Simulation summary

TaWGe2 (space group Pm) by GGA-PBEsol → average distance from the Ge site to its 12 nearest neighbors 2.902 Å